First-principles data

With HSE06 hybrid DFT, we obtain for a sheet of GeSb2SeTe3 (remark: doubtful) an E_vac − E_CBM of 4.66 eV.
Calculations on hexagonal ordered Mg0.5Zn0.5Se [P63mc, #186] ((0001) biaxial strain, ε = +3.6%) with GGA-PBE yield a lowest zone-center optical phonon frequency (negative if imaginary) of 42.14 cm^-1.